DFT results

Calculations on Ru segregated at the Σ9 (221)[1-10] symmetric tilt grain boundary in fcc Cu (substituting for Cu 0.5 Å from the boundary plane, one solute atom per 0.77 nm²) with r²SCAN (remark: this method missed its lab check) yield a segregation energy from substitutional solution in bulk copper (negative when the solute is bound) of 0.29 eV. With r²SCAN, we obtain for tin at the coincidence-lattice interface of copper (111) with the titanium-terminated (111) face of TiN (most stable interstitial site, one solute atom per 0.66 nm², matched at 4:3 surface cells, rotated by 30°, TiN strained by -2.4% and -2.4%) (remark: not checked against measurements; an idealized interface, with no sites tried inside the TiN) a segregation energy from substitutional solution in bulk copper (negative when the solute is bound) of 0.94 eV. Calculations on In at the coincidence interface of Cu(111) with β-Si3N4(0001) (one solute atom per 0.50 nm², matched at 9:1 surface cells, rotated by 0°, Si3N4 strained by -0.3% and -0.3%) with RPBE (remark: not checked against measurements; an idealized interface, with no sites tried inside the Si3N4) yield a minimum segregation energy over all sites, relative to a substitutional site in bulk Cu (negative if bound) of -0.42 eV. With r²SCAN, we obtain for Mn segregated to the coincidence interface between Cu(111) and Ti(0001) (most stable interstitial site, one solute atom per 0.66 nm², matched at 4:3 surface cells, rotated by 30°, Ti strained by -0.6% and -0.6%) (remark: not checked against measurements; an idealized interface, with no sites tried inside the Ti) a segregation energy from substitutional solution in bulk copper (negative when the solute is bound) of 1.97 eV. With r²SCAN, we obtain for Al at the Cu(111)/Ta-terminated rock-salt TaN(111) coincidence interface (substituting for Cu 3.1 Å from the interface plane, one solute atom per 0.72 nm², matched at 13:9 surface cells, rotated by 13.9°, TaN strained by -2.3% and -2.3%) (remark: not checked against measurements; an idealized interface, with no sites tried inside the TaN; the partner has distorted) a segregation energy from substitutional solution in bulk copper (negative when the solute is bound) of -0.13 eV. Calculations on the Cu(111)/double-layer graphene coincidence interface containing Zr (substituting on the most compressed Cu site, one solute atom per 0.66 nm², matched at 12:13 surface cells, rotated by 16.1°, graphene strained by -1.5% and -1.5%) with r2SCAN+rVV10 (remark: not checked against measurements; an idealized interface, with no sites tried inside the graphene) yield a segregation energy from substitutional solution in bulk copper (negative when the solute is bound) of -0.10 eV. With PBEsol, we obtain for Mg at the coincidence interface of Cu(111) with Al-terminated α-Al2O3(0001) (one solute atom per 0.72 nm², matched at 13:4 surface cells, rotated by 13.9°, Al2O3 strained by -4.2% and -4.2%) (remark: not checked against measurements; an idealized interface, with no sites tried inside the Al2O3; the cell's two interfaces act on each other across the thin layer) a minimum segregation energy over all sites, relative to a substitutional site in bulk Cu (negative if bound) of -2.12 eV. With r²SCAN, we obtain for interfacial Pd in the Cu(111)/SiO2(0001) coincidence interface (crystalline SiO2, α-quartz structure, O-terminated) (substituting on the most open Cu site, one solute atom per 0.66 nm², matched at 4:1 surface cells, rotated by 0°, SiO2 strained by 2.8% and 2.8%) (remark: not checked against measurements; an idealized interface, with no sites tried inside the SiO2) a segregation energy from substitutional solution in bulk copper (negative when the solute is bound) of 0.97 eV. Calculations on S segregated to the coincidence interface between Cu(111) and Ru(0001) (one solute atom per 0.72 nm², matched at 13:12 surface cells, rotated by 16.1°, Ru strained by -2.7% and -2.7%) with r²SCAN (remark: not checked against measurements; an idealized interface, with no sites tried inside the Ru) yield a minimum segregation energy over all sites, relative to a substitutional site in bulk Cu (negative if bound) of -0.60 eV. Calculations on Ti solute at the Cu(111)∥bcc-Ta(110) CSL interface (substituting on the most open Cu site, one solute atom per 0.78 nm², matched at 14:10 surface cells, rotated by 10.2°, Ta strained by 3.1% and -2.7%) with r²SCAN (remark: not checked against measurements; an idealized interface, with no sites tried inside the Ta) yield a segregation energy from substitutional solution in bulk copper (negative when the solute is bound) of -0.31 eV. Calculations on S at the coincidence-site interface formed by Cu(111) and 3C-SiC(-1-1-1) with C termination (substituting on the most open Cu site, one solute atom per 0.72 nm², matched at 13:9 surface cells, rotated by 13.9°, SiC strained by -1.4% and -1.4%) with r²SCAN (remark: not checked against measurements; an idealized interface, with no sites tried inside the SiC) yield a segregation energy from substitutional solution in bulk copper (negative when the solute is bound) of 0.01 eV.